| Crystal | Symmetry | System | Theory | Calculated band gap [eV] |
|---|---|---|---|---|
| In$_2$GaTe$_3$ | I4/mmm, #139 | (100) facet, 4.3 Å film | DFT (r2SCAN) | 0.00 |
| CaNi$_4$Sn$_2$ | I4/mcm, #140 | - | HSEsol | 0.00 |
| TiNb$_2$Ru$_3$ | P-3m1, #164 | (11-20) facet, 6.6 Å film | hybrid DFT (HSE06) | 0.00 |
| ScGaAl$_8$N$_{10}$ | Cm, #8 | - | hybrid DFT (HSE06) | 4.48 |
| Hf6Al2N | Fm-3m | (111) surface, 5.0 Å film | DFT-PBEsol | 0.00 |
| BaCa$_4$Zn | P4/mmm, #123 | (110) facet, 8.1 Å film | DFT (r2SCAN) | 0.00 |
| MoRh$_2$Al | P4/mmm, #123 | (110) facet, 6.0 Å film | DFT (r2SCAN) | 0.00 |
| AgIn$_8$ | I4/mmm, #139 | (100) facet, 14.7 Å film | DFT (LDA) | 0.00 |